First-principles data

Measurements on unstrained MnCo2Si (Heusler, Fm-3m) find an ordered moment of 3.57 μB (for Mn). L21 MnCo₂Si (biaxial ε∥ = +1.5%, (110) plane) was studied in hybrid DFT (HSE06), where its mean density of states in a window of roughly ±0.2 eV centred on EF equals 0.256 states/eV per atom, its spin polarization ratio near the Fermi energy equals 36.05 %, its maximum site-projected spin moment equals 3.515 Bohr magnetons, its strain energy Es equals 6.219 meV per atom and its mean biaxial stress (tension positive) equals 5.670 GPa.

Within BLYP+U, Hf₄C₃O in Cmmm is found to have a mean density of states in a window of roughly ±0.2 eV centred on EF of 0.235 states/eV per atom.